Simulation summary

HISS run on baddeleyite-type HfO2, Re at the Hf position, total magnetization (μB): 2 for q = +1, 3 for q = 0 (remark: a lower electronic state was found; such values missed their lab check) finished: E_rel (q = +1, from the q = 0 geometry) = 1.55 eV, mean number of phonons emitted (Huang–Rhys factor) on relaxing in charge state +1 from the charge 0 geometry = 40, ħΩ (charge +1, +1/0 configuration coordinate) = 35 meV, E_rel (q = 0, from the q = +1 geometry) = 1.81 eV, mean number of phonons emitted (Huang–Rhys factor) on relaxing in charge state 0 from the charge +1 geometry = 64, ħΩ (charge 0, +1/0 configuration coordinate) = 25 meV